isolated Sc⁰–Sc⁰ atom pair, lowest electronic state found, relative to the separated-atom limit / scalar-relativistic Hartree-Fock (remark: not checked against measurements) / interaction energy (0.2 Å apart): 8492.3 eV / interaction energy (0.25 Å apart): 5386.8 eV / interaction energy (0.3 Å apart): 3539.8 eV / interaction energy (0.35 Å apart): 2419.3 eV / interaction energy (0.4 Å apart): 1697.6 eV / interaction energy (0.45 Å apart): 1226.0 eV
isolated neutral Ni–Ba atom pair, lowest electronic state found, relative to the separated-atom limit / scalar-relativistic ωB97M-V (remark: not checked against measurements) / interaction energy (0.3 Å apart): 9388.8 eV / interaction energy (0.35 Å apart): 6305.0 eV / interaction energy (0.4 Å apart): 4424.3 eV / interaction energy (0.45 Å apart): 3117.1 eV / interaction energy (0.5 Å apart): 2223.4 eV / interaction energy (0.6 Å apart): 1215.0 eV
isolated neutral Ge–Tl atom pair, lowest electronic state found, relative to the separated-atom limit / scalar-relativistic ωB97M-V (remark: not checked against measurements; lacks spin-orbit coupling, which matters here) / interaction energy (1.8 Å apart): 5.246 eV / interaction energy (2 Å apart): 1.384 eV / interaction energy (2.2 Å apart): -0.657 eV / interaction energy (2.4 Å apart): -1.542 eV
isolated neutral Al–Ar atom pair, lowest electronic state found, relative to the separated-atom limit / scalar-relativistic Hartree-Fock (remark: not checked against measurements) / interaction energy (0.4 Å apart): 1141.7 eV / interaction energy (0.45 Å apart): 831.6 eV / interaction energy (0.5 Å apart): 615.3 eV / interaction energy (0.6 Å apart): 359.1 eV / interaction energy (0.7 Å apart): 227.4 eV / interaction energy (0.8 Å apart): 154.0 eV
isolated neutral Sc–Nb atom pair, lowest electronic state found, relative to the separated-atom limit / scalar-relativistic PBE0 (remark: not checked against measurements) / interaction energy (2 Å apart): -1.349 eV
isolated neutral Ir–Pt atom pair, lowest electronic state found, relative to the separated-atom limit / scalar-relativistic CCSD(T) (remark: not checked against measurements) / interaction energy (0.45 Å apart): 7868.8 eV / interaction energy (1 Å apart): 318.9 eV
isolated neutral Se–Y atom pair, lowest electronic state found, relative to the separated-atom limit / scalar-relativistic r²SCAN (remark: not checked against measurements) / interaction energy (2.2 Å apart): -4.544 eV
isolated neutral Zn–Y atom pair, lowest electronic state found, relative to the separated-atom limit / scalar-relativistic CCSD(T) (remark: not checked against measurements) / interaction energy (0.9 Å apart): 201.5 eV / interaction energy (1 Å apart): 128.7 eV / interaction energy (1.1 Å apart): 84.33 eV / interaction energy (1.2 Å apart): 56.07 eV / interaction energy (1.3 Å apart): 37.80 eV / interaction energy (1.4 Å apart): 25.92 eV
isolated neutral Sn–Os atom pair, lowest electronic state found, relative to the separated-atom limit / scalar-relativistic CCSD(T) (remark: not checked against measurements) / interaction energy (1 Å apart): 296.4 eV
isolated neutral Na–Ar atom pair, lowest electronic state found, relative to the separated-atom limit / scalar-relativistic PBE0 (remark: not checked against measurements) / interaction energy (0.9 Å apart): 80.05 eV / interaction energy (1 Å apart): 57.13 eV / interaction energy (1.1 Å apart): 41.69 eV / interaction energy (1.2 Å apart): 30.20 eV / interaction energy (1.3 Å apart): 21.43 eV / interaction energy (1.4 Å apart): 14.93 eV
isolated neutral Cd–W atom pair, lowest electronic state found, relative to the separated-atom limit / scalar-relativistic ωB97M-V (remark: not checked against measurements) / interaction energy (0.9 Å apart): 423.8 eV / interaction energy (1 Å apart): 263.2 eV
isolated neutral Ar–Y atom pair, lowest electronic state found, relative to the separated-atom limit / scalar-relativistic LDA (remark: not checked against measurements) / interaction energy (2 Å apart): 2.967 eV / interaction energy (2.2 Å apart): 1.231 eV / interaction energy (2.4 Å apart): 0.474 eV / interaction energy (2.6 Å apart): 0.164 eV / interaction energy (2.8 Å apart): 0.039 eV / interaction energy (3 Å apart): -0.014 eV
isolated neutral O–Re atom pair, lowest electronic state found, relative to the separated-atom limit / scalar-relativistic Hartree-Fock (remark: not checked against measurements; lacks spin-orbit coupling, which matters here) / interaction energy (0.8 Å apart): 149.2 eV / interaction energy (0.9 Å apart): 84.84 eV / interaction energy (1 Å apart): 48.61 eV / interaction energy (1.1 Å apart): 27.10 eV / interaction energy (1.2 Å apart): 14.33 eV / interaction energy (1.3 Å apart): 6.914 eV
isolated neutral N–Ir atom pair, lowest electronic state found, relative to the separated-atom limit / scalar-relativistic ωB97M-V (remark: not checked against measurements) / interaction energy (0.5 Å apart): 812.0 eV / interaction energy (0.6 Å apart): 445.6 eV / interaction energy (0.7 Å apart): 245.1 eV
an isolated pair of neutral In and Tl atoms, lowest electronic state found, relative to the separate atoms / scalar-relativistic ωB97M-V (remark: not checked against measurements) / interaction energy (0.4 Å apart): 8655.8 eV / interaction energy (0.45 Å apart): 6052.5 eV / interaction energy (0.5 Å apart): 4382.7 eV / interaction energy (0.6 Å apart): 2467.0 eV / interaction energy (0.7 Å apart): 1430.8 eV / interaction energy (0.8 Å apart): 853.1 eV
isolated neutral N–Se atom pair, lowest electronic state found, relative to the separated-atom limit / scalar-relativistic CCSD(T) (remark: not checked against measurements) / interaction energy (0.125 Å apart): 11205.0 eV / interaction energy (0.15 Å apart): 8062.2 eV / interaction energy (0.2 Å apart): 4610.9 eV / interaction energy (0.25 Å apart): 2937.7 eV / interaction energy (0.3 Å apart): 2002.4 eV / interaction energy (0.35 Å apart): 1369.2 eV
isolated neutral Cl–K atom pair, lowest electronic state found, relative to the separated-atom limit / scalar-relativistic CCSD(T) (remark: not checked against measurements) / interaction energy (1 Å apart): 87.72 eV / interaction energy (1.1 Å apart): 57.68 eV / interaction energy (1.2 Å apart): 39.55 eV / interaction energy (1.3 Å apart): 28.77 eV / interaction energy (1.4 Å apart): 20.67 eV / interaction energy (1.5 Å apart): 14.31 eV
an isolated pair of neutral Fe and Os atoms, lowest electronic state found, relative to the separate atoms / scalar-relativistic PBE0 (remark: not checked against measurements) / interaction energy (0.3 Å apart): 10783.6 eV / interaction energy (0.35 Å apart): 7135.8 eV / interaction energy (0.4 Å apart): 4821.8 eV / interaction energy (0.45 Å apart): 3363.1 eV / interaction energy (0.5 Å apart): 2411.9 eV / interaction energy (0.6 Å apart): 1299.6 eV
isolated neutral Ge–Re atom pair, lowest electronic state found, relative to the separated-atom limit / scalar-relativistic LDA (remark: not checked against measurements; lacks spin-orbit coupling, which matters here) / interaction energy (1 Å apart): 175.6 eV / interaction energy (1.1 Å apart): 109.6 eV / interaction energy (1.2 Å apart): 69.02 eV / interaction energy (1.3 Å apart): 43.51 eV / interaction energy (1.4 Å apart): 26.49 eV / interaction energy (1.5 Å apart): 15.08 eV
an isolated pair of neutral Os atoms, lowest electronic state found, relative to the separate atoms / scalar-relativistic Hartree-Fock (remark: not checked against measurements) / interaction energy (0.45 Å apart): 7598.3 eV / interaction energy (0.5 Å apart): 5337.7 eV / interaction energy (0.6 Å apart): 2694.7 eV / interaction energy (0.7 Å apart): 1472.3 eV / interaction energy (0.8 Å apart): 840.4 eV / interaction energy (0.9 Å apart): 492.6 eV
an isolated pair of neutral Ca and As atoms, lowest electronic state found, relative to the separate atoms / scalar-relativistic LDA (remark: not checked against measurements) / interaction energy (0.2 Å apart): 11982.2 eV / interaction energy (0.25 Å apart): 7299.0 eV / interaction energy (0.3 Å apart): 4731.8 eV / interaction energy (0.35 Å apart): 3245.9 eV / interaction energy (0.4 Å apart): 2329.9 eV / interaction energy (0.45 Å apart): 1682.3 eV
isolated neutral B–Ta atom pair, lowest electronic state found, relative to the separated-atom limit / scalar-relativistic LDA (remark: not checked against measurements; lacks spin-orbit coupling, which matters here) / interaction energy (1.3 Å apart): 5.159 eV / interaction energy (1.4 Å apart): 1.118 eV / interaction energy (1.5 Å apart): -0.979 eV / interaction energy (1.6 Å apart): -2.627 eV / interaction energy (1.8 Å apart): -3.917 eV
isolated neutral Be–Ni atom pair, lowest electronic state found, relative to the separated-atom limit / scalar-relativistic MP2 (remark: not checked against measurements; far from CCSD(T), as second order isn't enough) / interaction energy (1.6 Å apart): -3.587 eV
isolated neutral Al–Ge atom pair, lowest electronic state found, relative to the separated-atom limit / scalar-relativistic r²SCAN (remark: not checked against measurements) / interaction energy (1.1 Å apart): 43.48 eV / interaction energy (1.2 Å apart): 29.49 eV / interaction energy (1.3 Å apart): 19.85 eV / interaction energy (1.4 Å apart): 13.09 eV / interaction energy (1.5 Å apart): 8.257 eV / interaction energy (1.6 Å apart): 4.818 eV
isolated neutral In–Sn atom pair, lowest electronic state found, relative to the separated-atom limit / scalar-relativistic r²SCAN (remark: not checked against measurements) / interaction energy (0.35 Å apart): 9171.1 eV / interaction energy (0.4 Å apart): 6367.1 eV / interaction energy (0.45 Å apart): 4626.1 eV / interaction energy (0.5 Å apart): 3447.1 eV / interaction energy (0.6 Å apart): 1961.4 eV / interaction energy (0.7 Å apart): 1133.8 eV
isolated neutral Ge–Xe atom pair, lowest electronic state found, relative to the separated-atom limit / scalar-relativistic MP2 (remark: not checked against measurements) / interaction energy (0.7 Å apart): 839.6 eV / interaction energy (0.8 Å apart): 511.2 eV / interaction energy (0.9 Å apart): 315.3 eV / interaction energy (1 Å apart): 201.1 eV / interaction energy (1.1 Å apart): 133.0 eV / interaction energy (1.2 Å apart): 90.38 eV
isolated neutral Fe–Br atom pair, lowest electronic state found, relative to the separated-atom limit / scalar-relativistic r²SCAN (remark: not checked against measurements) / interaction energy (2 Å apart): -2.978 eV
isolated neutral K–Bi atom pair, lowest electronic state found, relative to the separated-atom limit / scalar-relativistic r²SCAN (remark: not checked against measurements) / interaction energy (0.7 Å apart): 751.9 eV / interaction energy (0.8 Å apart): 464.5 eV / interaction energy (0.9 Å apart): 300.4 eV / interaction energy (1 Å apart): 200.4 eV
isolated neutral Si–Pt atom pair, lowest electronic state found, relative to the separated-atom limit / scalar-relativistic ωB97M-V (remark: not checked against measurements; lacks spin-orbit coupling, which matters here) / interaction energy (1.5 Å apart): 6.007 eV / interaction energy (1.6 Å apart): 1.143 eV / interaction energy (1.8 Å apart): -3.653 eV / interaction energy (2 Å apart): -4.976 eV
an isolated pair of neutral Mg and Ir atoms, lowest electronic state found, relative to the separate atoms / scalar-relativistic LDA (remark: not checked against measurements; lacks spin-orbit coupling, which matters here) / interaction energy (1.5 Å apart): 9.701 eV / interaction energy (1.6 Å apart): 5.473 eV / interaction energy (1.8 Å apart): 0.430 eV / interaction energy (2 Å apart): -1.638 eV / interaction energy (2.2 Å apart): -2.276 eV
an isolated pair of neutral S and Pd atoms, lowest electronic state found, relative to the separate atoms / scalar-relativistic PBE0 (remark: not checked against measurements) / interaction energy (1.2 Å apart): 37.32 eV / interaction energy (1.3 Å apart): 22.23 eV / interaction energy (1.4 Å apart): 12.63 eV / interaction energy (1.5 Å apart): 6.449 eV / interaction energy (1.6 Å apart): 2.494 eV / interaction energy (1.8 Å apart): -1.456 eV
isolated neutral Al–Mo atom pair, lowest electronic state found, relative to the separated-atom limit / scalar-relativistic r²SCAN (remark: not checked against measurements) / interaction energy (1.1 Å apart): 66.71 eV / interaction energy (1.2 Å apart): 43.28 eV / interaction energy (1.3 Å apart): 27.89 eV / interaction energy (1.4 Å apart): 17.96 eV / interaction energy (1.5 Å apart): 11.49 eV / interaction energy (1.6 Å apart): 7.242 eV